## unsaturated bond on a Ga atom bonded to three N atoms, close to the interface of SiO2 on the polar faces of Al0.25Ga0.75N, 0.6 Å into the Al0.25Ga0.75N from interface 1, the metal face, (0001), of Al0.25Ga0.75N against SiO2, total charge 0, reaction: Ga-F + H2O → Ga-OH + HF
HISS results
remark: one path at one site in one model; the climb out of an intermediate well exceeds this barrier; more than one step, with one saddle converged; not checked against measurements
backward barrier: 0.06 eV

## α-cristobalite SiO2(101) with 4.9 × 10¹⁴ Si-CH3 cm⁻², etch step (*O)3Si(CH3) + HF(g) → (*O)2SiF(CH3) + *OH (HF breaking the Si-O back bond), 1.63 nm² cell
RPBE//r²SCAN+rVV10 results
remark: r2SCAN+rVV10 missed its lab check on barriers; a higher saddle may lie on the way; the saddle covers only a later part of the step; the saddle covers only part of the step
backward barrier: 0.23 eV

## V_O near the a-Al2O3/a-SiO2 interface, 5.2 Å into the amorphous Al2O3 from interface 1, total charge 0, reaction: among the atoms of the O vacancy + H2, a step that breaks Al-O, Al-H, Al-H, Al-O, Al-H and Al-O and forms Al-O, Al-O, Al-O and Al-H
RPBE results
remark: one path at one site in one model; a more direct path may be much lower; the climb out of an intermediate well exceeds this barrier; more than one step, with one saddle converged; the products have a lower arrangement; the end differs between HSE06 and r2SCAN; not checked against measurements
backward barrier: 0.25 eV

## near-interface Ge dangling bond with two Si and one Ge back-bonds at SiO2 on strain-relaxed Si0.5Ge0.5(001), 0.5 Å into the Si0.5Ge0.5 from interface 2, total charge 0, reaction: Ge-H → bare Ge + H in a nearby bond
HSE06 results
remark: one path at one site in one model; the climb out of an intermediate well exceeds this barrier; more than one step, with one saddle converged; the products have a lower arrangement; this method missed its lab check
backward barrier: 0.31 eV

## dangling bond on a Ga atom back-bonded to two As and one O, near the interface between Al2O3 and GaAs(001) terminated by Ga, 0.8 Å into the GaAs from interface 1, the upper cation-terminated (001) face of GaAs against Al2O3, total charge 0, reaction: among the atoms of Ga-H + HF, a step that breaks Ga-H, Al-O, Al-O, O-Al and F-H and forms Ga-O, O-Al, O-Al, Al-F, Al-F, Al-O, Al-O and H-H
HISS results
remark: one path at one site in one model; a more direct path may be much lower; a doubtful saddle; no saddle lies above both ends; the products have a lower arrangement; not checked against measurements
backward barrier: 1.19 eV

## an O vacancy near the interface of Al2SiO5 on GaN(0001), 0.8 Å into the amorphous Al2SiO5 from interface 1, the Ga face, (0001), of GaN against Al2SiO5, total charge 0, reaction: the O vacancy + H2 → 2 H on its cations
HSE06 results
remark: one path at one site in one model; not checked against measurements
backward barrier: 1.23 eV

## bare tetragonal W2N(001), of the β-Mo2N type, etch step *NH + HF(g) → F (on 1 W) + *NH-H (HF splitting its H-F bond; once the site has reacted with 1 HF), 1.46 nm² cell
r²SCAN+rVV10 results
remark: not checked against measurements; a higher saddle may lie on the way; the saddle covers only a later part of the step; the saddle covers only part of the step; the surface is metastable, as it has a lower form
barrier height for the reverse reaction: 1.64 eV

## chlorinated α-Al2O3(0001) (terminal Cl: 5.1 per nm², bridging OH: 5.1 per nm²), reaction O-H* + Ti(OiPr)4 → O-Ti(OiPr)3* + iPrOH (first ligand exchange), 1.37 nm² cell
HSE06-D3(BJ)//r²SCAN+rVV10 results
remark: r2SCAN+rVV10 missed its lab check on barriers; a higher saddle may lie on the way; a lower path may exist; the saddle covers only a later part of the step; the saddle covers only part of the step
energy barrier of the reverse surface reaction, from adsorbed products: 2.38 eV

## dangling bond of Si3≡Si• type near the Si(001)/SiO2 interface, 0.7 Å into the Si from interface 2, total charge +1, reaction: Si-H → bare Si + H in a nearby bond
HISS results
remark: one path at one site in one model; the products have a lower arrangement; the same calculation in HSE06 missed its lab check
backward barrier: 0.47 eV

## Si dangling bond with two Si and one O back bonds near the Si(001)/Al2O3 interface, 0.6 Å into the Si from interface 1, the upper (001) face of Si against Al2O3, total charge 0, reaction: Si-H → bare Si + H on a nearby anion
HISS results
remark: one path at one site in one model; the products have a lower arrangement; the same calculation in HSE06 missed its lab check
backward barrier: 0.26 eV
reaction energy ΔEr (EFS − EIS): 1.93 eV